PET-MAD-S 1.6 (machine-learned potential) predicts that Nb4C3N (space group P4/mmm, #123) has a heat of formation of -0.80 eV per atom.
DFT-LDA predicts that Ga4N2PAs (space group R3m, #160) (remark: doubtful: it includes the strain energy of another functional's geometry) has a heat of formation of -0.33 eV per atom.